When a neutral calcium interstitial (Caᵢ) in Au6 Ca1 Ge2 (P4/mmm, No. 123) (36-atom cell, from the pure elements) is calculated with SevenNet-l3i5 (machine-learned potential), the ΔEf is -0.8 eV.
We ran PET-OMat-S (machine-learned potential) on a Mo1 N3 Ta2(112̄0) slab (P6̄m2, No. 187) (4.4 Å film) and found that its surface energy γ is 2.3 J m⁻².